DFT results

- Co2 Mn1 O6 W1 (#146): r2SCAN+U mass density 6.86 g cm⁻³, decomposition energy (negative if stable) 43 meV per atom
- Al3 Bi4 Ta3 (#156): r2SCAN+rVV10 magnetic moment per atom 0.00 μ_B/atom
- Zn3CoTe5 (P21): r2SCAN+rVV10 (remark: the magnetic order is undecided) maximum atomic magnetic moment μ_max 2.29 μ_B, μ_0M_s 0.05 T, spin polarization ratio at the Fermi energy (absolute value) 74 %, energy advantage of parallel spin alignment over the best alternative arrangement 0.0 meV per magnetic atom
- O3 Ru1 Tl1 (#148), transition: Néel: r2SCAN fit to orders T_N^MF (total-energy mapping) 1070 K, Curie-Weiss temperature from energy mapping -1129 K